Crystal, Symmetry, Case, Functional, Result
In2Al5, "R-3m, rhombohedral", -, GGA-PBE, density of states within about 0.2 eV of the Fermi level 0.438 states/eV per atom
ordered CdS0.25Se0.75, "Pmmm, orthorhombic", -, PET-OMAD-S (machine-learned potential), volume 21.7 Å³ per atom
ordered InP0.8As0.2, "I-4, tetragonal", at 6 gigapascals, HSE06@PBE, calculated band gap 1.40 eV
CdHgTe2, P-4m2, -, Stillinger-Weber (force field), lowest optical phonon at the zone centre (negative if imaginary) 63.94 cm⁻¹
zinc-blende InP, "F-43m, cubic", -3% uniaxial strain parallel to [110], PBE+D3(BJ), lowest optical phonon at the zone centre (negative if imaginary) 298.9 cm⁻¹
Ga2B4N5As, Cm, -, r²SCAN+rVV10, energy of formation -0.66 eV per atom
InB5As6, "Cm, monoclinic", -, GGA-PBEsol, energy of formation 0.13 eV per atom
ordered InP0.2As0.8, "I-4m2, tetragonal", +4.5% (001) biaxial strain, optB86b-vdW, "energy relative to the unstrained cell 22.25 meV/atom; mean in-plane stress, positive in tension 2.700 GPa"